r2SCAN run on Mg2Ti3C2O3 [R-3m] finished: enthalpy of formation = -2.1 eV atom⁻¹